According to r²SCAN, Hf4IrTl (space group P4/mmm, tetragonal) has an atomic volume of 20.6 Å³/atom. According to GGA-PBEsol, −2%-strained Si(111) terminated with H, OH and SH in a 1:1:1 ratio (remark: counted from the hydrogen-terminated face) has an induced surface stress of 0.244 N/m. At the r2SCAN+rVV10 level, Re2TeSe3 (space group P-1, triclinic) shows a calculated band gap of 0.96 eV. At the HSE06+D3 level, TaS2Cl2 (space group C2/m, monoclinic) shows a calculated smallest valence-to-conduction band separation at the same k-point of 2.20 eV, a ρ of 5.11 g/cm^3 and a signed distance to the hull of all other phases (positive above) of 20 meV/atom.